Computed values

With r²SCAN on HSE06 geometries, we obtain for the Ge$_{\mathrm{Y}}$-V$_{\mathrm{O}}$ associate in cubic yttria (charge -2, spin 1/2, on the Y site with 6 O at a mean 2.28 Å, about C1 symmetry, nucleus: Y with 5 O at 2.23 to 2.29 Å, 3.24 Å from the atom with the most spin) (remark: the isotropic part lacks core polarization) a ⁸⁹Y isotropic hyperfine coupling constant of -8.47 MHz and a ⁸⁹Y dipolar hyperfine coupling constant T (A∥ = A$_{iso}$ + 2T) of -1.69 MHz.